When CdRuNiPb [F-43m] is calculated with LAK, the average DOS within approximately ±0.2 eV of the Fermi level is 0.694 states/eV per atom and the average vF is 3.649 10⁵ m/s. When PtIn [P63/mmc] is calculated with WC, the average DOS within approximately ±0.2 eV of the Fermi level is 0.330 states/eV per atom and the average vF is 8.715 10⁵ m/s. We ran PBEsol on ScTaB4 [P6/mmm] (cell parameters taken from ScVB4) and found that its average DOS within approximately ±0.2 eV of the Fermi level is 0.140 states/eV per atom, its intraband plasma frequency ωp (isotropic average) is 4.522 eV, its basal-plane Drude plasma energy ħω_p is 4.886 eV, its direction-averaged ρλ is 18.57 10⁻¹⁶ Ω m², its resistivity–mean free path product in the basal plane is 15.49 10⁻¹⁶ Ω m² and its ρλ product along [001] is 30.76 10⁻¹⁶ Ω m². We ran rVV10 on Ti2PtS4Se2 [P3m1] and found that its average DOS within approximately ±0.2 eV of the Fermi level is 0.243 states/eV per atom. We ran N12 on ordered Zr2CTe0.5Se0.5 [P-6m2] and found that its average DOS within approximately ±0.2 eV of the Fermi level is 0.215 states/eV per atom. We ran PBEsol+SOC on Co2PdPt5 [I4/mmm] and found that its average DOS within approximately ±0.2 eV of the Fermi level is 1.438 states/eV per atom, its largest local spin magnetic moment μ_spin is 1.923 μB and its maximum absolute m_orb over all atomic sites is 0.094 μB. When Ti2Ni3 [C2/m] is calculated with PBEsol, the average DOS within approximately ±0.2 eV of the Fermi level is 0.946 states/eV per atom, the VRH shear modulus G is 55.73 GPa, the polycrystalline Young's modulus (Hill) is 151.7 GPa, the ν (Hill average) is 0.361, the longitudinal acoustic velocity (polycrystalline average) is 5.912 km/s and the polycrystalline shear wave velocity is 2.759 km/s. When AlRh [I41/amd] (cell parameters taken from AlCu) is calculated with r²SCAN, the average DOS within approximately ±0.2 eV of the Fermi level is 0.669 states/eV per atom, the average vF is 4.363 10⁵ m/s, the intraband plasma frequency ωp (isotropic average) is 5.788 eV, the basal-plane Drude plasma energy ħω_p is 5.733 eV, the ħω_p,c is 5.897 eV and the direction-averaged ρλ is 8.264 10⁻¹⁶ Ω m². When PdSi [P4/nmm] is calculated with LDA, the average DOS within approximately ±0.2 eV of the Fermi level is 0.234 states/eV per atom and the average vF is 7.117 10⁵ m/s. When ordered Sr0.5Ca0.5Ag [P4/mmm] is calculated with TPSS, the average DOS within approximately ±0.2 eV of the Fermi level is 0.763 states/eV per atom. When Sn2S3 [C2/m] is calculated with r2SCAN+rVV10, the average DOS within approximately ±0.2 eV of the Fermi level is 0.223 states/eV per atom. We ran revTPSS on Hf3Pb [Pm-3m] and found that its average DOS within approximately ±0.2 eV of the Fermi level is 1.005 states/eV per atom and its average vF is 3.244 10⁵ m/s. When Mg6GaSn [P4/mmm] is calculated with LDA, the average DOS within approximately ±0.2 eV of the Fermi level is 0.412 states/eV per atom. When W2AlSb3 [P-4m2] is calculated with HSE06, the average DOS within approximately ±0.2 eV of the Fermi level is 0.597 states/eV per atom. We ran rev-vdW-DF2 on W4Pt [R-3m] (cell parameters taken from V4Pt) and found that its average DOS within approximately ±0.2 eV of the Fermi level is 0.760 states/eV per atom. When Ti2MoC [C2/m] (cell parameters taken from Ti2NbC) is calculated with rev-vdW-DF2, the average DOS within approximately ±0.2 eV of the Fermi level is 0.979 states/eV per atom and the average vF is 2.812 10⁵ m/s.